Q: What does RPBE//rev-vdW-DF2 give for an adsorbed O atom on the Si-terminated IrSi(011) surface (axes b < a < c) (remark: the same calculation in rev-vdW-DF2 missed its lab check)?
A: The formation energy (against H2O(g) and H2(g)) is 0.47 eV.

Q: What does HSE06 give for Zr_W with adjacent adsorbed H in monolayer 2H-WSe2 without substrate (remark: the same atoms are lower as another defect; such values missed their lab check)?
A: The transition level above valence band (0/-1) is 0.65 eV, the transition level below conduction band (0/-1) is 1.43 eV and the transition level relative to the vacuum level (0/-1) is -4.83 eV.